HfSiO4 (I41/amd, no. 141), V_{O}-V_{O}, charge -1, spin 1/2, about C1 symmetry, nucleus: O with 1 Si at 1.70 Å and 2 Hf at 2.08 to 2.22 Å, 4.08 Å from the atom with the most spin / PBEsol on HSE06 geometries (remark: this charge is never the stable one) / isotropic ¹⁷O hyperfine coupling a -15.8 MHz / axial ¹⁷O hyperfine coupling b (A∥ = a + 2b) -1.82 MHz / net spin on the atom (in its Voronoi cell) 0.018 electrons
RhAl (Pm-3m), slip by [001] on (110), under 2% tensile biaxial strain in the plane / RPBE on r2SCAN geometries (remark: not checked against measurements; the true top may lie between two points) / unstable stacking fault energy (also relaxed sideways) 774 mJ/m²
amorphous Al2O3, reaction Al-O + H2O → Al-OH + H-O of one molecule with one Al-O bond, at one 1.83 Å bond picked for a low transition state and for a low product, with the attacked Al bonded to 5 O, and the leaving O to 3 Al at angles of 118° and 148° to the bond / r2SCAN+rVV10 (remark: this method missed its lab check on reaction energies; a learned potential made the glass; other bonds change too; the search is unsure in glasses with a metal; includes a lasting rearrangement of the glass) / free energy of reaction (each gas at 1 bar, 25 °C) -0.45 eV / free energy of reaction (each gas at 1 bar, 400 °C) 0.20 eV / free energy of reaction (each gas at 1 bar, 900 °C) 1.03 eV
Al–O cleavage reaction Al(OH)2(H2O)–OSi(OH)3 + HF + H3O⁺ in water (aluminum silicate cluster model), 3 more waters included explicitly, 1 mol dm⁻³ etchant with its components already associated, metal first takes up the new ligand / ωB97M-V/SMD//B3LYP-D4 (remark: this method missed its lab check; includes the metal's uptake of water; the metal may hold too few waters; forms with a further bridge, which can be much lower, were left out) / Gibbs energy of the product complex relative to the separated reactants (25 °C) -41.6 kJ/mol
near-interfacial V_O defect with one N atom added, a-SiO2 on a-InGaZnO4, model #2, 3.2 Å into the a-InGaZnO4 from interface 1 / HSE06 (remark: one site in one model; a nearby site is lower; a lower state of another sort isn't counted; a lower structure may be missing; not checked against measurements) / passivation reaction energy (negative if exothermic) exchanging atoms with N2 molecules (Fermi level at mid-gap of amorphous InGaZnO4) 2.25 eV / passivation reaction energy (negative if exothermic) from NH3, releasing 3/2 H2 (Fermi level at mid-gap of amorphous InGaZnO4) 3.37 eV
gaseous RuOBr, name: bromooxoruthenium / CCSD(T)//ωB97X-D3(BJ) (remark: not checked against measurements; a ground state's spin is unsure; lacks the spin-orbit correction) / vertical ionization energy 9.34 eV
Co (P63/mmc, no. 194), cleavage through a sheet of Zn on Co sites in the (0001) plane, 4.78 Zn atoms/nm² (1 per 4 primitive surface cells), charge-neutral supercell, cleaved between atomic layers 1.98 Å apart / r2SCAN on rescaled PBEsol geometries (remark: not checked against measurements) / relaxed work of separation (both faces together) 3.83 J/m²
NiAs-type NiBi, at the r2SCAN equilibrium geometry / r2SCAN + Boltzmann transport with a constant mean free path (remark: this method missed its lab check) / ordinary weak-field Hall coefficient at 295 K (negative if electron-like) (field along a) -0.589 ×10⁻¹⁰ m³/C / ordinary weak-field Hall coefficient at 295 K (negative if electron-like) (field along c) -1.35 ×10⁻¹⁰ m³/C / ordinary weak-field Hall coefficient at 295 K (negative if electron-like) (averaged over directions) -0.842 ×10⁻¹⁰ m³/C
gallium-doped tetragonal Hf0.5Zr0.5O2 (space group P42/nmc) with Ga on 6.25% of its cation sites and compensating vacancies on 1.56% of its O sites, film constrained in plane to the (111) net of the polar phase, biaxially strained by -3%, own lowest-energy orientation, alloy modeled by one Hf15Zr15Ga2O63 SQS / HSE06 on r2SCAN+rVV10 geometries (remark: the same calculation in r2SCAN+rVV10 missed its lab check; the tetragonal cell is distorted, and is tetragonal only on average) / energy relative to the antipolar Pbca film -61.6 meV per formula unit
Ga/Lu co-substituted wurtzite AlN with cation-site fractions of 16.7% Ga and 16.7% Lu, fully relaxed, single Al32Ga8Lu8N48 SQS, single domain / r2SCAN+rVV10 / clamped-ion piezoelectric constant e33 -0.55 C/m² / internal-strain part of the piezoelectric constant e33 2.24 C/m² / clamped-ion elastic constant C33 414 GPa
PF3 adsorbed on bare Cu(111), coverage 1.14 per nm², intact / r2SCAN+rVV10 / deformation energy of the surface 0.03 eV / deformation energy of the adsorbate 0.01 eV / interaction energy of the deformed adsorbate and surface -1.08 eV / nonlocal dispersion term of the adsorption energy -0.27 eV / zero-point energy change on adsorption 0.04 eV / highest harmonic wavenumber of the adsorbate 865 cm-1
amorphous In-Ga-Zn-O (In:Ga:Zn = 1:1:4), O atom (neighbours Ga at 1.82 Å (which has 4 O), Zn at 1.98 Å (4 O), Zn at 2.04 Å (4 O), Zn at 2.13 Å (5 O)), defect-free, melt-quenched sample 3 / LAK ΔSCF on r2SCAN geometries (remark: not checked against measurements; a learned potential made the glass) / core-level O 1s binding-energy shift (relative to its element's mean in the defect-free film) 0.18 eV
Ge, Br_{Ge} defect / r2SCAN with HSE06 band edges (remark: an unsure finite-size correction; spin-orbit coupling matters here, and is left out; a charge may not be stable; this method missed its lab check) / transition level above valence band (+2/+1) 0.03 eV / transition level below conduction band (+2/+1) 0.73 eV
rutile TiO2, Ag_{Ti} defect / DD-RSH-CAM / zero phonon line (hole capture at charge -3) 2.15 eV / relaxation energy (hole capture at charge -3) 0.96 eV / mean phonon energy (hole capture at charge -3) 77 meV / lower bound on the Huang Rhys factor (hole capture at charge -3) 12.5 / classical barrier to nonradiative capture (hole capture at charge -3) 0.37 eV / emission peak if radiative (hole capture at charge -3) 1.19 eV
freestanding 6-cation-layer (100) slab cleaved from bulk C2/m β-Ga2O3, indexed on a 12.2 × 3.0 × 5.8 Å cell, 2×1 cell, with 1 × (3 O replaced by 2 N) on each face per 35 Å² cell / r2SCAN+rVV10 (remark: not checked against measurements) / effective coordination number in cation layer 1 (counted from the surface, mean of both faces) 3.6 / effective coordination number in cation layer 2 (counted from the surface, mean of both faces) 4.9 / effective coordination number in cation layer 3 (counted from the surface, mean of both faces) 4.9
amorphous In-Ga-Zn-O (In:Ga:Zn = 2:1:1), O atom (bonded to 3 In and 1 Zn; 3.73 Å from the defect) at an O vacancy holding one H (charge -1; as H on metal; the missing O was bonded to 2 In and 1 Ga; nearest metals In at 1.9 Å, Ga at 2.1 Å, In at 2.3 Å, Zn at 2.7 Å and Zn at 3.2 Å) / HSE06 on r2SCAN geometries (remark: such values missed their lab check; a learned potential made the glass; it may ionize in a larger cell; metals trap two of the electrons, and in HSE06 such forms are almost never as stable as charge +1) / quadrupole coupling C_Q of ¹⁷O -2.39 MHz